Simulation summary

H interstitial in amorphous In-Mg-Zn-O (In:Mg:Zn = 3:1:2), site mean
functional: DD-PBE0
remark: a learned potential made the glass; not checked against measurements; leaves out levels buried in the valence band, so may be too shallow; some of its traps are shallow in r2SCAN, and may ionise in a larger cell
filled defect level Ed − E_CBM (Kohn-Sham), charge -1, as a hydroxyl beside two trapped electrons: -1.55 eV

H-occupied O vacancy in amorphous In-Zn oxide with In:Zn = 1:5, site mean
functional: r2SCAN
remark: a learned potential made the glass; not checked against measurements; leaves out levels buried in the valence band, so may be too shallow; some of its traps are shallow in r2SCAN, and may ionise in a larger cell
occupied Kohn-Sham defect level with respect to the conduction band edge, charge -1: 0.10 eV

interstitial H in amorphous In-Mg oxide (In:Mg = 5:1), mean over sites
functional: HSE06 (relaxed in HSE06)
remark: a learned potential made the glass; not checked against measurements; leaves out levels buried in the valence band, so may be too shallow; some of its traps are shallow in r2SCAN, and may ionise in a larger cell
filled defect level Ed − E_CBM (Kohn-Sham), charge -1, as a hydroxyl beside two trapped electrons: -0.80 eV

H-occupied O vacancy in amorphous In-Ga oxide with In:Ga = 2:1, site mean
functional: r2SCAN
remark: a learned potential made the glass; not checked against measurements; leaves out levels buried in the valence band, so may be too shallow; some of its traps are shallow in r2SCAN, and may ionise in a larger cell
occupied Kohn-Sham defect level with respect to the conduction band edge, charge -1: -0.18 eV

O vacancy occupied by a single H atom in amorphous In-Sn-Zn-O (In:Sn:Zn = 4:1:1), site mean
functional: HSE06
remark: a learned potential made the glass; not checked against measurements; leaves out levels buried in the valence band, so may be too shallow; some of its traps are shallow in r2SCAN, and may ionise in a larger cell
occupied Kohn-Sham defect level with respect to the conduction band edge, charge -1: -0.51 eV

hydrogen interstitial defect in a-In-Hf-O, In/Hf = 5/1, site mean
functional: DD-PBE0
remark: a learned potential made the glass; not checked against measurements; leaves out levels buried in the valence band, so may be too shallow; some of its traps are shallow in r2SCAN, and may ionise in a larger cell
filled defect level Ed − E_CBM (Kohn-Sham), charge -1, as a hydroxyl beside two trapped electrons: -1.52 eV